DFT results

| compound | system | method | remark | vertical level above valence band of Si0.5Ge0.5 (charge 0 to -1) [eV] | relaxation energy after the vertical transition (charge 0 to -1) [eV] | vertical level above valence band of Si0.5Ge0.5 (charge -1 to 0) [eV] | relaxation energy after the vertical transition (charge -1 to 0) [eV] | mass-weighted displacement ΔQ between the charge states (0/-1) [amu^½ Å] |
|---|---|---|---|---|---|---|---|---|
| near-interface Ge vacancy in SiO2/Si0.5Ge0.5(001) (Si0.5Ge0.5 pseudomorphic to Si) | d_int = 4.9 Å in Si0.5Ge0.5 (interface #1), 1NN shell: 2 Ge, 2 Si | DFT-HSE06 | one site in one model; this method missed its lab check | 0.24 | 0.17 | -0.09 | 0.16 | 2.5 |